crystal & symmetry & functional & result \\
\hline
SrZrPt2Zn2 & P-3m1 & r²SCAN & interband contribution to ε$_{2}$ at 3 eV 14; interband contribution to ε$_{2}$ at 5 eV 5.9 \\
BaPd$_{9}$Sr$_{2}$ & R$\bar{3}$m & r²SCAN & interband contribution to ε$_{2}$ at 0.5 eV 47; interband contribution to ε$_{2}$ at 0.75 eV 32; interband contribution to ε$_{2}$ at 1 eV 33; interband contribution to ε$_{2}$ at 1.25 eV 29; interband contribution to ε$_{2}$ at 1.5 eV 23; interband contribution to ε$_{2}$ at 2 eV 20 \\
Ac2MgGa7 & P-4m2 & r²SCAN & interband contribution to ε$_{2}$ at 3 eV 21; interband contribution to ε$_{2}$ at 5 eV 5.3 \\
As$_{3}$Ca$_{2}$GaNi$_{4}$ & P$\bar{4}$m2 & r²SCAN & interband contribution to ε$_{2}$ at 0.5 eV 48; interband contribution to ε$_{2}$ at 0.75 eV 32; interband contribution to ε$_{2}$ at 1 eV 25; interband contribution to ε$_{2}$ at 1.25 eV 18; interband contribution to ε$_{2}$ at 1.5 eV 15; interband contribution to ε$_{2}$ at 2 eV 12 \\
Ag$_{2}$ZnZr$_{3}$ & P4/mmm & r²SCAN & interband contribution to ε$_{2}$ at 3 eV 11; interband contribution to ε$_{2}$ at 5 eV 5.5 \\
Cu$_{2}$OSe & Cmcm & r²SCAN & interband contribution to ε$_{2}$ at 3 eV 3.7; interband contribution to ε$_{2}$ at 5 eV 6.7 \\
Pt5Cu2 & C2/c & r²SCAN & interband contribution to ε$_{2}$ at 3 eV 13; interband contribution to ε$_{2}$ at 5 eV 5.4 \\
CoGaNbNi & F$\bar{4}$3m & r²SCAN & interband contribution to ε$_{2}$ at 0.5 eV 42; interband contribution to ε$_{2}$ at 0.75 eV 61; interband contribution to ε$_{2}$ at 1 eV 51; interband contribution to ε$_{2}$ at 1.25 eV 28; interband contribution to ε$_{2}$ at 1.5 eV 19; interband contribution to ε$_{2}$ at 2 eV 17 \\
Sc2SbSe & Pmmn & r²SCAN & interband contribution to ε$_{2}$ at 0.5 eV 2.7; interband contribution to ε$_{2}$ at 0.75 eV 9.0; interband contribution to ε$_{2}$ at 1 eV 9.2; interband contribution to ε$_{2}$ at 1.25 eV 8.3; interband contribution to ε$_{2}$ at 1.5 eV 8.9; interband contribution to ε$_{2}$ at 2 eV 9.0 \\
Mg$_{2}$NiY & Cmcm & r²SCAN & interband contribution to ε$_{2}$ at 3 eV 6.7; interband contribution to ε$_{2}$ at 5 eV 4.0 \\
Cu$_{4}$Pt$_{2}$Sr$_{3}$ & C2/m & r²SCAN & interband contribution to ε$_{2}$ at 3 eV 10; interband contribution to ε$_{2}$ at 5 eV 4.3 \\
SbSn & Cmcm & r²SCAN+rVV10 & interband contribution to ε$_{2}$ at 0.5 eV 30; interband contribution to ε$_{2}$ at 0.75 eV 18; interband contribution to ε$_{2}$ at 1 eV 24; interband contribution to ε$_{2}$ at 1.25 eV 29; interband contribution to ε$_{2}$ at 1.5 eV 32; interband contribution to ε$_{2}$ at 2 eV 22 \\
La12Ir6In & Im-3 & r²SCAN & interband contribution to ε$_{2}$ at 3 eV 12; interband contribution to ε$_{2}$ at 5 eV 7.6 \\
SrLa2SbN & P4/mmm & r²SCAN+rVV10 & interband contribution to ε$_{2}$ at 3 eV 8.2; interband contribution to ε$_{2}$ at 5 eV 7.7 \\
In$_{3}$Zr$_{5}$ & Cmmm & r²SCAN & interband contribution to ε$_{2}$ at 3 eV 14; interband contribution to ε$_{2}$ at 5 eV 8.3 \\
AgAl$_{2}$Au$_{6}$ & C2/m & r²SCAN & interband contribution to ε$_{2}$ at 0.5 eV 90; interband contribution to ε$_{2}$ at 0.75 eV 71; interband contribution to ε$_{2}$ at 1 eV 55; interband contribution to ε$_{2}$ at 1.25 eV 40; interband contribution to ε$_{2}$ at 1.5 eV 27; interband contribution to ε$_{2}$ at 2 eV 14 \\
CaRhZnGa2 & I-4m2 & r²SCAN & interband contribution to ε$_{2}$ at 0.5 eV 113; interband contribution to ε$_{2}$ at 0.75 eV 49; interband contribution to ε$_{2}$ at 1 eV 28; interband contribution to ε$_{2}$ at 1.25 eV 16; interband contribution to ε$_{2}$ at 1.5 eV 13; interband contribution to ε$_{2}$ at 2 eV 9.9 \\
CuGeMn$_{2}$S$_{4}$ & I$\bar{4}$2m & r²SCAN & interband contribution to ε$_{2}$ at 3 eV 6.0; interband contribution to ε$_{2}$ at 5 eV 5.5 \\
AsCTi$_{2}$ & R3m & r²SCAN & interband contribution to ε$_{2}$ at 0.5 eV 30; interband contribution to ε$_{2}$ at 0.75 eV 24; interband contribution to ε$_{2}$ at 1 eV 21; interband contribution to ε$_{2}$ at 1.25 eV 22; interband contribution to ε$_{2}$ at 1.5 eV 24; interband contribution to ε$_{2}$ at 2 eV 19 \\
Cu$_{4}$MnSc & F$\bar{4}$3m & r²SCAN & interband contribution to ε$_{2}$ at 3 eV 12; interband contribution to ε$_{2}$ at 5 eV 7.2 \\
Cu$_{2}$Ga$_{2}$LaMg & P$\bar{3}$m1 & r²SCAN & interband contribution to ε$_{2}$ at 0.5 eV 50; interband contribution to ε$_{2}$ at 0.75 eV 50; interband contribution to ε$_{2}$ at 1 eV 31; interband contribution to ε$_{2}$ at 1.25 eV 21; interband contribution to ε$_{2}$ at 1.5 eV 18; interband contribution to ε$_{2}$ at 2 eV 12 \\
CF$_{2}$La$_{4}$N & P2/m & r²SCAN & interband contribution to ε$_{2}$ at 0.5 eV 39; interband contribution to ε$_{2}$ at 0.75 eV 19; interband contribution to ε$_{2}$ at 1 eV 23; interband contribution to ε$_{2}$ at 1.25 eV 9.4; interband contribution to ε$_{2}$ at 1.5 eV 4.2; interband contribution to ε$_{2}$ at 2 eV 3.7 \\
Ca$_{2}$Ge$_{3}$Mg$_{3}$Zn$_{3}$ & P$\bar{6}$2m & r²SCAN & interband contribution to ε$_{2}$ at 0.5 eV 11; interband contribution to ε$_{2}$ at 0.75 eV 22; interband contribution to ε$_{2}$ at 1 eV 19; interband contribution to ε$_{2}$ at 1.25 eV 10; interband contribution to ε$_{2}$ at 1.5 eV 9.4; interband contribution to ε$_{2}$ at 2 eV 14 \\
MgAu2Zn & Fm-3m & r²SCAN & interband contribution to ε$_{2}$ at 0.5 eV 47; interband contribution to ε$_{2}$ at 0.75 eV 26; interband contribution to ε$_{2}$ at 1 eV 20; interband contribution to ε$_{2}$ at 1.25 eV 25; interband contribution to ε$_{2}$ at 1.5 eV 15; interband contribution to ε$_{2}$ at 2 eV 22 \\